Hf2TiTaN (space group P4/mmm) was studied in r2SCAN, where its quadrupole coupling size (Ti) equals 45.0 MHz, its highest NQR line (Ti) equals 9.64 MHz, its field gradient Vzz (Ta) equals 4.06 ×10²¹ V/m², its field gradient's asymmetry (Ta) equals 0.00, its quadrupole coupling size (Ta) equals 311 MHz and its highest NQR line (Ta) equals 66.6 MHz.
Within r2SCAN, MnPt6Cu (space group P4/mmm, No. 123) is found to have a quadrupole coupling size (Cu) of 2.07 MHz and a highest NQR line (Cu) of 1.04 MHz.
Within r2SCAN, SrZn2GaSi (space group I4mm, No. 107) is found to have a quadrupole coupling size (Zn) of 10.6 MHz, a highest NQR line (Zn) of 3.15 MHz, a field gradient Vzz (Ga) of -0.71 ×10²¹ V/m², a field gradient's asymmetry (Ga) of 0.00, a quadrupole coupling size (Ga) of 2.95 MHz and a highest NQR line (Ga) of 1.48 MHz.
HoNi2B2 (space group C2/c, No. 15) was studied in r2SCAN, where its quadrupole coupling size (B) equals 0.825 MHz and its highest NQR line (B) equals 0.435 MHz.
LaCoSi2 (space group Cmcm, No. 63) was studied in r2SCAN, where its quadrupole coupling size (Co) equals 13.8 MHz and its highest NQR line (Co) equals 2.67 MHz.
Within r²SCAN+U, MgMnGaO4 (space group P4122, No. 91) is found to have a quadrupole coupling size (Mn) of 33.2 MHz, a highest NQR line (Mn) of 9.20 MHz, a field gradient Vzz (Ga) of 6.48 ×10²¹ V/m², a field gradient's asymmetry (Ga) of 0.42, a quadrupole coupling size (Ga) of 26.8 MHz and a highest NQR line (Ga) of 13.8 MHz.
Sr2Cu4InGa3 (space group P-4m2) was studied in r2SCAN, where its quadrupole coupling size (In) equals 150 MHz and its highest NQR line (In) equals 25.0 MHz.
Within r²SCAN+U, CaLaFeO4 (space group C2221, No. 20) is found to have a quadrupole coupling size (La) of 92.2 MHz, a highest NQR line (La) of 19.4 MHz, a field gradient Vzz (Fe) of 6.62 ×10²¹ V/m² and a field gradient's asymmetry (Fe) of 0.03.
Within r2SCAN, Y2MnNiGe4 (space group Amm2) is found to have a quadrupole coupling size (Ni) of 4.40 MHz and a highest NQR line (Ni) of 2.24 MHz.
ZrTi2Ru (space group P4/mmm, No. 123) was studied in r2SCAN, where its quadrupole coupling size (Ti) equals 5.39 MHz, its highest NQR line (Ti) equals 1.16 MHz, its field gradient Vzz (Ru) equals -0.20 ×10²¹ V/m², its field gradient's asymmetry (Ru) equals 0.00, its quadrupole coupling size (Ru) equals 2.19 MHz and its highest NQR line (Ru) equals 0.656 MHz.
Within r²SCAN+rVV10, NaGdTe4 (space group P4/nbm, No. 125) is found to have a quadrupole coupling size (Gd) of 91.4 MHz, a highest NQR line (Gd) of 45.7 MHz, a field gradient Vzz (Te) of 70.8 ×10²¹ V/m² and a field gradient's asymmetry (Te) of 0.23.
Within r2SCAN, Ca2Pd2Al (space group Immm, No. 71) is found to have a quadrupole coupling size (Pd) of 173 MHz, a highest NQR line (Pd) of 50.1 MHz, a field gradient Vzz (Al) of 2.85 ×10²¹ V/m², a field gradient's asymmetry (Al) of 0.49, a quadrupole coupling size (Al) of 10.1 MHz and a highest NQR line (Al) of 2.91 MHz.
C14H16N2O6S2 (space group P21/c, No. 14) was studied in r²SCAN+rVV10, where its quadrupole coupling size (S) equals 33.6 MHz and its highest NQR line (S) equals 17.2 MHz.
Within r2SCAN, TiTaAlC (space group P-3m1, No. 164) is found to have a quadrupole coupling size (Ta) of 694 MHz, a highest NQR line (Ta) of 149 MHz, a field gradient Vzz (Al) of -4.25 ×10²¹ V/m², a field gradient's asymmetry (Al) of 0.00, a quadrupole coupling size (Al) of 15.1 MHz and a highest NQR line (Al) of 4.52 MHz.
Within r2SCAN, Ba2NdRuO6 (space group Fm-3m, No. 225) is found to have a quadrupole coupling size (Ru) of 0.285 MHz, a highest NQR line (Ru) of 0.085 MHz, a field gradient Vzz (O) of 4.44 ×10²¹ V/m², a field gradient's asymmetry (O) of 0.04, a quadrupole coupling size (O) of 2.75 MHz and a highest NQR line (O) of 0.825 MHz.
Within r2SCAN, MnNi2Ga2 (space group P-3m1, No. 164) is found to have a quadrupole coupling size (Ni) of 2.36 MHz, a highest NQR line (Ni) of 1.18 MHz, a field gradient Vzz (Ga) of -7.03 ×10²¹ V/m², a field gradient's asymmetry (Ga) of 0.00, a quadrupole coupling size (Ga) of 29.1 MHz and a highest NQR line (Ga) of 14.5 MHz.
Within r2SCAN, Hf2Pd2Cu2InGa (space group P-4m2) is found to have a quadrupole coupling size (Cu) of 2.86 MHz, a highest NQR line (Cu) of 1.56 MHz, a field gradient Vzz (In) of 0.48 ×10²¹ V/m², a field gradient's asymmetry (In) of 0.00, a quadrupole coupling size (In) of 8.90 MHz and a highest NQR line (In) of 1.48 MHz.
CsBeScSe3 (space group Cmcm, No. 63) was studied in r²SCAN+rVV10, where its quadrupole coupling size (Be) equals 0.340 MHz, its highest NQR line (Be) equals 0.178 MHz, its field gradient Vzz (Sc) equals 1.63 ×10²¹ V/m², its field gradient's asymmetry (Sc) equals 0.24, its quadrupole coupling size (Sc) equals 8.68 MHz and its highest NQR line (Sc) equals 1.85 MHz.
Within r²SCAN+rVV10, K4Au2BiAs (space group Amm2, No. 38) is found to have a quadrupole coupling size (As) of 76.9 MHz and a highest NQR line (As) of 38.8 MHz.
MgZn2CrN4 (space group Pmn21, No. 31) was studied in r2SCAN, where its quadrupole coupling size (Zn) equals 3.93 MHz, its highest NQR line (Zn) equals 1.11 MHz, its field gradient Vzz (Cr) equals -0.28 ×10²¹ V/m², its field gradient's asymmetry (Cr) equals 0.62, its quadrupole coupling size (Cr) equals 1.01 MHz and its highest NQR line (Cr) equals 0.538 MHz.
Y2Fe2Al2C (space group C2/m) was studied in r2SCAN, where its quadrupole coupling size (Al) equals 5.69 MHz, its highest NQR line (Al) equals 1.53 MHz, its field gradient Vzz (C) equals -1.71 ×10²¹ V/m² and its field gradient's asymmetry (C) equals 0.49.
Within r2SCAN, Ca2Mg3Al (space group R-3m, No. 166) is found to have a quadrupole coupling size (Mg) of 1.14 MHz, a highest NQR line (Mg) of 0.317 MHz, a field gradient Vzz (Al) of 0.61 ×10²¹ V/m², a field gradient's asymmetry (Al) of 0.00, a quadrupole coupling size (Al) of 2.17 MHz and a highest NQR line (Al) of 0.651 MHz.
RbAuH2F8 (space group C2/m, No. 12) was studied in r²SCAN+rVV10, where its quadrupole coupling size (H) equals 0.249 MHz and its highest NQR line (H) equals 0.187 MHz.
Within r²SCAN+rVV10, CaGa2Cl8 (space group C2/c, No. 15) is found to have a quadrupole coupling size (Ga) of 5.69 MHz and a highest NQR line (Ga) of 3.07 MHz.